Simulation summary

| compound | space group | method | interband imaginary permittivity ε″ at 3 eV | interband imaginary permittivity ε″ at 5 eV |
|---|---|---|---|---|
| BaPdInSn2 | I4mm | r2SCAN meta-GGA | 12 | 5.7 |